amorphous InGaZnO4, In atom (bonded to 5 O; 2.52 Å from the defect) at interstitial H (charge +1; as a hydroxyl; nearest metals In at 2.5 Å, Ga at 2.6 Å, Ga at 2.7 Å, Zn at 2.7 Å and In at 3.0 Å) by DFT (r2SCAN) (remark: such values missed their lab check, which had only other elements; a learned potential made the glass) → ¹¹⁵In C_Q 216 MHz, quadrupolar asymmetry 0.04
a-SiO₂ (4.1 OH/nm²), reaction O-H* + Hf(NMe2)4 → O-Hf(NMe2)3* + HNMe2 (Hf(NMe2)4 = tetrakis(dimethylamido)hafnium) at a full inhibitor layer of acetic acid (bound by AcOH + OH* → C2H3O2* + H2O; 3.4 per nm²), less one molecule per cell,, supercell area of 1.45 nm² by optB88-vdW//r²SCAN+rVV10 (remark: not checked against measurements; one patch of a glass that a learned potential made; the slab has a lower form) → reaction energy to the adsorbed products, relative to the separated reactants -2.63 eV, reaction energy including product desorption, relative to the separated reactants -1.59 eV